Calculated properties

At the r2SCAN on HSE06 geometries level, a nearest-neighbor Zn_Si–N_Si pair in Si (charge 0, spin 1/2, about Cs symmetry, nucleus: Si with 3 Si at 2.32 to 2.36 Å and 1 Zn at 2.48 Å, with the most spin, mean of 2 alike) (remark: the isotropic part lacks core polarization) shows a Si-29 contact hyperfine constant of -72.2 MHz and an anisotropic HF interaction constant b for ²⁹Si (defined by A∥ = a + 2b) of -19.0 MHz.

According to HSE06 on r2SCAN geometries, an O atom (bonded to 3 In and 1 Zn; 3.26 Å from the defect) at an O vacancy holding two H (charge +2; as one H on metal and a hydroxyl; the missing O was bonded to 4 In and 1 Zn; nearest metals Zn at 2.0 Å, In at 2.3 Å, In at 2.6 Å, In at 2.7 Å and In at 2.8 Å) in amorphous In-Zn oxide (In:Zn = 5:1) (remark: such values missed their lab check; a learned potential made the glass; the sign means little, as η is near 1) has a C_Q (e²qQ/h) of ¹⁷O of -1.69 MHz.

According to r2SCAN + Landauer transport, Mo at the Σ11 (113)[1-10] symmetric tilt grain boundary in fcc Cu (substituting for Cu, 4.72 solute atoms per nm²) (remark: this method missed its lab check on pure metals' clean boundaries; what a magnetic solute adds depends strongly on the functional; the functionals differ on the solute's moment; may not be converged) has a change in specific resistance relative to the clean grain boundary of 1.01 fΩ m², a RA of 1.08 fΩ m², a mean electron reflectivity of 55.1 % and an area-normalised Landauer conductance, G/A of 0.5102 ×10¹⁵ S/m².

At the LAK on r2SCAN geometries level, InGaZnO4 (R3m) containing 1.4×10²¹ cm⁻³ of Hf_Zn defects (11.1% of Zn sites) (periodically doped crystal, Ga and Zn segregated by layer, neutral dopants, cell held at the pristine r2SCAN size and shape, no spin-orbit interaction) (remark: not checked against measurements) shows a VBM shift upon doping, with host-core alignment of -0.199 eV, a band-unfolding weight of the VBM state of 68 %, a Hf character at the top of the valence band of 0.3 %, an energy shift of the bottom of the conduction band on doping, with the cores of the host atoms lined up of -0.050 eV, a conduction-band-edge spectral weight after doping of 99 % and an atom-projected weight of Hf at the conduction band edge E_C of 1.0 %.

According to HISS, interstitial C in beta-Ga2O3 (C2/m) (net spin 0 μB at charge +2 and 1 μB at charge +1) (remark: one charge is never the lowest (negative U); the host also self-traps holes; from an extrapolated curve; such barriers missed their lab check, and real ones can be far lower) has an E_b (Marcus), hole capture, q = +1 of 1.32 eV.

At the PBEsol ΔSCF on r2SCAN+rVV10 geometries level, an I atom (bonded to 3 Mo of the surface) of reacted EtI (split into C2H5 (on Mo) and I (on Mo)) on pristine Mo(110) (coverage = 0.89/nm2) (remark: its lab check passed, but had no case like this; other products may be lower) shows an I 3d5/2 BE (vs. E_F, one-point calibration to experiment) of 620.19 eV.

According to HSE06 on r2SCAN+rVV10 geometries, an unsupported 5-cation-layer ZrO2 (112) slab cleaved from the tetragonal P42/nmc phase (symmetry-restricted bare slab, Miller indices for a 3.6 × 3.6 × 5.2 Å cell) (remark: not checked against measurements; keeps its phase only while its symmetry is held; the k-mesh can miss a band edge) has an electron affinity from the bulk CBM, averaged over both surfaces of 1.49 eV.

According to ωB97M-V//ωB97X-D3(BJ), dissociative electron attachment to gas-phase SiF3(OH) yielding SiF2(OH)⁻ + F (remark: not checked against measurements) has a reaction threshold energy from thermochemistry at 0 K of 4.87 eV.

According to DFT-HSE06, P42/nmc tetragonal Hf0.5Zr0.5O2, Pb on 3.12% of cation sites, compensating O vacancies on 1.56% of O sites (zero stress, one Zr16Hf15PbO63 special quasirandom structure (SQS)) (remark: not checked against measurements; the tetragonal cell is distorted, and is tetragonal only on average; the cell is held, and may deform if free) has a tr(ε_∞)/3 of 4.59.

According to DFT-r2SCAN, a Zn atom (bonded to 3 O and 2 H; to 4 O without the defect; 1.71 Å from the defect) at an O vacancy holding two H (charge 0; as two H on metals; the missing O was bonded to 1 In and 3 Zn; nearest metals Zn at 1.8 Å, In at 2.1 Å, Zn at 2.1 Å, Zn at 2.6 Å and Zn at 3.5 Å) in a-In–Ga–Zn–O with cation ratio In:Ga:Zn = 1:1:2 (remark: not checked against measurements; a learned potential made the glass; with the core hole its sign may differ) has a Zn 1s binding energy shift in the initial-state approximation, relative to the Zn mean in the pristine film of 0.48 eV and an initial-state Zn 1s core-level binding energy shift relative to the same atom in the defect-free structure of 0.71 eV.

At the r2SCAN-D4//ωB97X-D3(BJ) level, the gas-phase DEA channel ZnH(CH=CH2) + e⁻ → ZnH⁻ + C2H3 (remark: not checked against measurements) shows a reaction threshold energy from thermochemistry at 0 K of 2.47 eV.

At the HSE06 on r2SCAN+rVV10 geometries level, a slab model of the monoclinic Hf0.5Zr0.5O2 (001) surface (P21/c, free-standing, 6 cation layers) (Hf and Zr on alternate atomic planes, top and bottom surfaces each with 2 O exchanged for 2 NH per 27 Å² cell) (remark: not checked against measurements; sensitive to the arrangement of H; the k-mesh can miss a band edge) shows an ionisation energy on the higher-vacuum-level side of 6.48 eV, an ionisation energy I measured to the lower of the slab's two vacuum levels of 6.04 eV, an electron affinity referenced to the higher of the slab's two vacuum levels of 2.08 eV, an E_EA on the low-vacuum-level side of the slab of 1.64 eV and a computed band-gap energy (counting any surface states) of 4.40 eV.

According to scalar-relativistic r2SCAN, an isolated neutral Be–Fe atom pair (lowest electronic state found, unrestricted calculation) (remark: spin-contaminated, so the true ground state's may differ) has a net unpaired electron count at an internuclear distance of 1.3 Å of 2, a net unpaired electron count at an internuclear distance of 1.4 Å of 2, a net unpaired electron count at an internuclear distance of 1.5 Å of 2, a net unpaired electron count at an internuclear distance of 1.6 Å of 2 and a net unpaired electron count at an internuclear distance of 2 Å of 4.

According to r2SCAN-D4//ωB97X-D3(BJ), the homogeneous gas reaction MoO2Br2 + NH3 → Mo(NH2O)(OH)Br2 (addition route) (remark: not checked against measurements; part of the path wasn't followed, so the barrier may be higher) has an enthalpy of the transition state at 298 K relative to the separated reactants for step 2 of 2 on the triplet pathway of 309.3 kJ/mol.

According to DFT-r2SCAN, an O atom (bonded to 2 Ga; 1.70 Å from the defect) at interstitial H (charge -1; as a hydroxyl; nearest metals Ga at 2.3 Å, Zn at 2.6 Å, Ga at 2.7 Å, Zn at 2.9 Å and Zn at 3.3 Å) in a-In–Ga–Zn–O with cation ratio In:Ga:Zn = 1:3:2 (remark: such values missed their lab check; a learned potential made the glass; metals trap two of the electrons, and in HSE06 such forms are almost never as stable as charge +1) has a C_Q (e²qQ/h) of ¹⁷O of 4.19 MHz and an EFG asymmetry parameter η of 0.89.

According to CCSD(T)//ωB97X-D3(BJ), the gas-phase dissociative ionization e⁻ + Mo(O)EtCl → MoEtCl + O⁺ + 2 e⁻ (remark: not checked against measurements; some of this molecule's thresholds have a large triples correction; a ground state's spin is unsure) has a reaction threshold energy from thermochemistry at 0 K of 20.00 eV.

At the HSE06 on r2SCAN+rVV10 geometries level, an (010)-oriented 180° domain boundary in polar orthorhombic HfO2, space group Pca2_1 (with the tetragonal pattern reversed and the polar layers in register, which is locally Pbca) (remark: not checked against measurements) shows an areal energy density of the domain wall of -18.3 mJ/m² and a wall-migration barrier for the entire wall advancing one step, each O staying in its own cation tetrahedron of 540.2 mJ/m².

At the LAK level, MoB (I41/amd) (r2SCAN structure) shows a ballistic-limit conductance per cross-sectional area, current crossing the (001) plane of 0.581 ×10¹⁵ S/m², a ballistic-limit conductance per cross-sectional area, current crossing the (100) plane of 0.783 ×10¹⁵ S/m², a ballistic-limit conductance per cross-sectional area, current crossing the (110) plane of 0.764 ×10¹⁵ S/m², a ballistic-limit conductance per cross-sectional area, current crossing the (101) plane of 0.780 ×10¹⁵ S/m² and a ballistic-limit conductance per cross-sectional area, current crossing the (111) plane of 0.762 ×10¹⁵ S/m².

At the r2SCAN+rVV10//rev-vdW-DF2 level, Al(CH3)* → Al* + CH3* on the Al/Ir-terminated IrAl(110) surface (remark: this method puts whole depositions too far uphill) shows a reaction energy with each species adsorbed separately of 0.93 eV.

According to HSE06 on r2SCAN geometries, an O atom (bonded to 3 In and 1 Ga; 3.81 Å from the defect) at an O vacancy (charge +2; the missing O was bonded to 2 In, 1 Ga and 1 Zn; nearest metals Zn at 2.0 Å, In at 2.4 Å, Ga at 2.6 Å, In at 2.8 Å and Zn at 3.2 Å) in InGaZnO4 quenched into the amorphous state at 3 K ps⁻¹ (remark: such values missed their lab check; a learned potential made the glass) has a C_Q (e²qQ/h) of ¹⁷O of 2.40 MHz.

According to transition-state theory on ωB97M-V//r2SCAN+rVV10, (cyclopentadienyl)tris(dimethylamido)hafnium adsorbed on a full inhibitor layer of butylamine (bound by BuNH2 → C4H11N*; 1.7 per nm²), less one molecule per cell, on amorphous Si3N4 with 4.3×10¹⁴ cm⁻² NH2 and 4.3×10¹⁴ cm⁻² NH (A = 1.16 nm² per cell) (remark: not checked against measurements; one patch of a glass that a learned potential made; the slab has a lower form; with estimated vibrations) has an Arrhenius parameter E_a of molecular desorption at 250 °C of 1.20 eV, a log10 of the rate constant for non-dissociative desorption in s⁻¹ at 150 °C of 4.8, a log10 of the rate constant for non-dissociative desorption in s⁻¹ at 250 °C of 7.5 and a log10 of the rate constant for non-dissociative desorption in s⁻¹ at 350 °C of 9.4.

At the RPBE//rev-vdW-DF2 level, Al(C2H5)Cl adsorbed on Al-terminated γ-TiAl(110) (remark: the same calculation in rev-vdW-DF2 missed its lab check) shows a formation energy referenced to solid Al and gas-phase CH4, HCl and H2 of -0.25 eV.

According to LAK + Boltzmann transport with a constant mean free path, CaAuIn2 (Cmcm, #63) (r2SCAN-optimized geometry with lattice parameters a < c < b) (remark: the same calculation in r2SCAN missed its lab check) has an apparent charge-carrier density from the modulus of the mean Hall constant at 295 K of 3.98 ×10²² cm⁻³ and a Hall mobility μ_H at 295 K per nanometer of mean free path of 0.761 cm²/(V s).

According to B2GP-PLYP-D3(BJ)//ωB97X-D3(BJ), gaseous InCpMe (name: (cyclopentadienyl)(methyl)indium) (remark: not checked against measurements) has an ionization energy without geometry relaxation of 6.48 eV, an adiabatic IE of 5.83 eV, a VEA of 1.03 eV, an AEA with rearrangement upon electron attachment of 1.83 eV and a vertical detachment energy of the rearranged negative ion of 2.42 eV.